We ran optB88-vdW//rev-vdW-DF2 on the reaction Al(CH3)3* → Al(CH3)2* + CH3* on Al/Ni-terminated NiAl(110) precovered with 2.4 acac per nm² (1.64 nm² cell, acac: acetylacetonate) (remark: the same calculation in rev-vdW-DF2 missed its lab check on clean surfaces' barriers) and found that its forward activation barrier from the adsorbed reactant is 0.31 eV and its E_TS − E(gas-phase reactant) is -0.39 eV.
We ran RPBE//rev-vdW-DF2 on the reaction CH2CH* → CH2* + CH* on Si-terminated CoSi2(111) and found that its forward activation barrier from the adsorbed reactant is 1.73 eV.
When the decomposition of MoNI2* to MoI2* + N* on the Mo/N-terminated (001) surface of β-Mo2N is calculated with optB88-vdW//rev-vdW-DF2 (remark: the same calculation in rev-vdW-DF2 missed its lab check; only an estimate, as no saddle converged), the forward activation barrier from the adsorbed reactant is 1.14 eV.
We ran optB88-vdW//rev-vdW-DF2 on the dissociation step CH3C(ad) → CH3(ad) + C(ad) on C49-TiSi2(021) with silicon termination (unit cell with a < c < b) (remark: the same calculation in rev-vdW-DF2 missed its lab check) and found that its forward activation barrier from the adsorbed reactant is 1.40 eV.